Q: What does MACE-MPA-0 (machine-learned potential) give for the (110) face of LiTiO2 (space group P4/mmm) (film 4.2 angstroms in thickness)?
A: The surface energy is 0.53 J/m2.

Task: estimate the DFT (LDA) result for the (11-20) face of InGaAsSb (space group R3m) (film 6.4 angstroms in thickness).
Answer: surface energy 0.55 J/m2